LAK with a full core hole on r2SCAN geometries predicts that an O atom (neighbours Ga at 1.82 Å (which has 4 O), Ga at 1.84 Å (4 O), In at 2.25 Å (6 O)) in amorphous In-Ga-Zn oxide (In:Ga:Zn = 2:3:1) (defect-free, quenched sample 3, 1 eV broadening, energy scale calibrated to ZnO's measured peak) (remark: not checked against measurements; a learned potential made the glass) has an O K-edge absorption cross section at the 1st of 2 peaks of 1.06 Mb and an O K-edge XAS intensity at the top of peak 2 of 2 (as a cross section) of 0.88 Mb.

r2SCAN with half a core hole predicts that an O atom (neighbours Ga at 1.90 Å (which has 5 O), In at 2.12 Å (5 O), In at 2.18 Å (6 O)) in amorphous In-Ga-O with In:Ga = 3:1 (melt-quench model no. 8, without defects, 1 eV smearing, energy calibration from the experimental ZnO peak position) (remark: not checked against measurements; a learned potential made the glass) has an O K-edge absorption cross section at the 1st of 3 peaks of 1.11 Mb, an O K-edge XAS intensity at the top of peak 2 of 3 (as a cross section) of 0.91 Mb and a σ_abs at the 3rd of 3 O K-edge peaks of 0.94 Mb.